Simulation summary

formula, symmetry, system, theory, result
δ-Al3Pd2, #164, -, r²SCAN, rigidity modulus 74 GPa; elastic modulus 189 GPa
Ba3La2Sb2Se3, R3m, -, r2SCAN+rVV10, formation energy from the elements -2.00 eV atom⁻¹
Na5Al2OsO8, C2/m, -, r²SCAN, largest local moment 1.38 Bohr magnetons; μ_0M_s 0.00 T; energy advantage of parallel spin alignment over the best alternative arrangement -8.7 meV per magnetic atom
NbO6V2, #136, transition: Curie, PBE linear response, Curie-Weiss temperature from linear response 595 K; spin-wave bandwidth (linear response) 340 meV